{"compound": "shorted Hf0.5Zr0.5O2-based FeCAP (Pca21 phase, (001) orientation) with CoSi2(001) electrodes terminated by silicon", "system": "8 cation planes thick, ordered alloy, fluorite-type CoSi2 strained to fit the film, abrupt single-domain model, polarization counted from cubic fluorite, with 1/2 O added for each outermost cation at its top interface, polarized away from the top interface", "method": "RPBE on r2SCAN+rVV10 geometries", "remark": "the same calculation in HSE06 missed its lab check; the electrode is strained by up to 5.1%", "n-type Schottky barrier with polarisation pointing away from the interface [eV]": 2.29, "Φn (P pointing toward the interface) [eV]": 1.53, "EF − EV at the interface that the polarisation points away from [eV]": 1.83, "hole Schottky barrier height with polarization pointing toward the interface [eV]": 2.60}
{"compound": "orthorhombic (Pca2_1) Hf0.5Zr0.5O2(001) ferroelectric capacitor with W(110) electrodes at zero bias", "system": "8 cation planes thick, ordered alloy, bcc W strained to fit the film, abrupt single-domain model, polarization counted from cubic fluorite, with Mo in place of all the outermost cations and 1 O added for each outermost cation at its top interface, polarized toward the top interface", "method": "LDA on r2SCAN+rVV10 geometries", "remark": "the same calculation in HSE06 missed its lab check", "n-type Schottky barrier with polarisation pointing away from the interface [eV]": 1.27, "Φn (P pointing toward the interface) [eV]": 1.84, "EF − EV at the interface that the polarisation points away from [eV]": 2.74, "hole Schottky barrier height with polarization pointing toward the interface [eV]": 2.17}
{"compound": "ferroelectric orthorhombic (Pca2_1) Hf0.5Zr0.5O2(001) sandwiched between RuAl(110) electrodes under short-circuit conditions", "system": "8 cation planes thick, ordered alloy, CsCl-type RuAl strained to fit the film, abrupt single-domain model, polarization counted from cubic fluorite, with 1/2 O removed and 1/2 F added for each outermost cation at its top interface, polarized away from the top interface", "method": "PBEsol with a finer k-mesh on r2SCAN+rVV10 geometries", "remark": "the same calculation in HSE06 missed its lab check", "n-type Schottky barrier with polarisation pointing away from the interface [eV]": 1.31, "Φn (P pointing toward the interface) [eV]": 1.46, "EF − EV at the interface that the polarisation points away from [eV]": 2.74, "hole Schottky barrier height with polarization pointing toward the interface [eV]": 2.59}
{"compound": "orthorhombic (Pca2_1) ZrO2(111) ferroelectric capacitor with Ru(0001) electrodes at zero bias", "system": "6 cation planes thick, hcp Ru strained to fit the film, abrupt single-domain model, polarization counted from cubic fluorite, with 1/2 O removed for each outermost cation at its top interface, polarized away from the top interface", "method": "PBEsol on r2SCAN+rVV10 geometries", "remark": "the same calculation in HSE06 missed its lab check", "n-type Schottky barrier with polarisation pointing away from the interface [eV]": 1.20, "Φn (P pointing toward the interface) [eV]": 1.56, "EF − EV at the interface that the polarisation points away from [eV]": 2.59, "hole Schottky barrier height with polarization pointing toward the interface [eV]": 2.23}
{"compound": "orthorhombic (Pca2_1) Hf0.5Zr0.5O2(111) ferroelectric capacitor with Ru(0001) electrodes at zero bias", "system": "6 cation planes thick, ordered alloy, hcp Ru strained to fit the film, abrupt single-domain model, polarization counted from cubic fluorite, with Sr in place of all the outermost cations and 1 O removed for each outermost cation at its top interface, polarized toward the top interface", "method": "HSE06 band edges on the r2SCAN+rVV10 line-up", "remark": "this method missed its lab check; rough, as the potential in the film isn't linear", "n-type Schottky barrier with polarisation pointing away from the interface [eV]": 2.07, "Φn (P pointing toward the interface) [eV]": 3.09, "EF − EV at the interface that the polarisation points away from [eV]": 3.75, "hole Schottky barrier height with polarization pointing toward the interface [eV]": 2.73}
{"compound": "short-circuited Fe(001)/BaTiO3(001)/Fe(001) capacitor with a tetragonal P4mm film", "system": "16 cation planes thick, ending in TiO2 below and BaO above, bcc Fe strained to fit the film, abrupt single-domain model, polarized away from the top interface", "method": "RPBE on r2SCAN+rVV10 geometries", "remark": "the same calculation in HSE06 missed its lab check; carriers spilled into the film in r2SCAN+rVV10, so barriers and fields reflect a pinned band edge, not the interface", "n-type Schottky barrier with polarisation pointing away from the interface [eV]": -0.14, "Φn (P pointing toward the interface) [eV]": -0.14, "EF − EV at the interface that the polarisation points away from [eV]": 2.05, "hole Schottky barrier height with polarization pointing toward the interface [eV]": 2.05}
{"compound": "ferroelectric Pca2_1 Hf0.5Zr0.5O2(001) film sandwiched between Ta-terminated TaN(111) electrodes under short-circuit conditions", "system": "8 cation planes thick, ordered alloy, rock-salt TaN strained to fit the film, abrupt single-domain model, polarization counted from cubic fluorite, with 1 O added for each outermost cation at its top interface, polarized toward the top interface", "method": "spin-polarized r2SCAN+rVV10 on geometries relaxed without spin", "remark": "the same calculation in HSE06 missed its lab check; an electrode reconstructed", "n-type Schottky barrier with polarisation pointing away from the interface [eV]": 0.98, "Φn (P pointing toward the interface) [eV]": 0.69, "EF − EV at the interface that the polarisation points away from [eV]": 3.64, "hole Schottky barrier height with polarization pointing toward the interface [eV]": 3.93}
{"compound": "short-circuited capacitor of tetragonal P4mm BaTiO3 (001) between a SrO-terminated SrRuO3(001) bottom electrode and a SrO-terminated SrVO3(001) top electrode", "system": "17 cation planes thick, ending in TiO2, cubic perovskite SrRuO3 and cubic perovskite SrVO3 strained to fit the film, abrupt single-domain model, polarized away from the top interface", "method": "PBEsol on r2SCAN+rVV10 geometries", "remark": "the same calculation in HSE06 missed its lab check; sensitive to spin; a band edge is near the Fermi level in r2SCAN+rVV10, so carriers may spill into the film", "n-type Schottky barrier with polarisation pointing away from the interface [eV]": 0.38, "Φn (P pointing toward the interface) [eV]": 0.03, "EF − EV at the interface that the polarisation points away from [eV]": 1.44, "hole Schottky barrier height with polarization pointing toward the interface [eV]": 1.79}
{"compound": "wurtzite-type Zn0.67Mg0.33O(0001) capacitor with Ti-terminated TiC(111) electrodes at zero bias", "system": "8 cation layers thick, ordered alloy with zigzag minority-cation chains, rock-salt TiC strained to match the film, single domain", "method": "r2SCAN+rVV10", "remark": "the same calculation in HSE06 missed its lab check; the electrode is strained by up to 6.1%; an interface reacted; carriers spilled into the film in r2SCAN+rVV10, so barriers and fields reflect a pinned band edge, not the interface", "n-type Schottky barrier with polarisation pointing away from the interface [eV]": -0.98, "Φn (P pointing toward the interface) [eV]": 0.27, "EF − EV at the interface that the polarisation points away from [eV]": 3.10, "hole Schottky barrier height with polarization pointing toward the interface [eV]": 1.85}
{"compound": "polar orthorhombic HfO2(111) thin film (space group Pca2_1) with chromium (111) top and bottom electrodes shorted together", "system": "6 cation layers thick, bcc Cr strained to match the film, single domain with abrupt interfaces, polarization relative to cubic fluorite", "method": "LDA on r2SCAN+rVV10 geometries", "remark": "the same calculation in HSE06 missed its lab check; the electrode is strained by up to 5.6%; sensitive to spin", "n-type Schottky barrier with polarisation pointing away from the interface [eV]": 1.10, "Φn (P pointing toward the interface) [eV]": 1.49, "EF − EV at the interface that the polarisation points away from [eV]": 3.22, "hole Schottky barrier height with polarization pointing toward the interface [eV]": 2.84}
{"compound": "short-circuited Cr(001)/BaTiO3(001)/Cr(001) capacitor with a tetragonal P4mm film", "system": "16 cation planes thick, ending in TiO2 below and BaO above, bcc Cr strained to fit the film, abrupt single-domain model, polarized away from the top interface, reached by spontaneous reversal from the opposite polarity", "method": "RPBE on r2SCAN+rVV10 geometries", "remark": "the same calculation in HSE06 missed its lab check; carriers spilled into the film in r2SCAN+rVV10, so barriers and fields reflect a pinned band edge, not the interface; electrons in the film probably pin an interface's barrier", "n-type Schottky barrier with polarisation pointing away from the interface [eV]": -0.50, "Φn (P pointing toward the interface) [eV]": 0.02, "EF − EV at the interface that the polarisation points away from [eV]": 2.41, "hole Schottky barrier height with polarization pointing toward the interface [eV]": 1.90}
{"compound": "orthorhombic (Pca2_1) HfO2(111) ferroelectric capacitor with Ru(0001) electrodes at zero bias", "system": "6 cation planes thick, hcp Ru strained to fit the film, abrupt single-domain model, polarization counted from cubic fluorite, with 1/2 O added for each outermost cation at its top interface, polarized away from the top interface", "method": "LDA on r2SCAN+rVV10 geometries", "remark": "the same calculation in HSE06 missed its lab check", "n-type Schottky barrier with polarisation pointing away from the interface [eV]": 2.24, "Φn (P pointing toward the interface) [eV]": 1.95, "EF − EV at the interface that the polarisation points away from [eV]": 2.01, "hole Schottky barrier height with polarization pointing toward the interface [eV]": 2.31}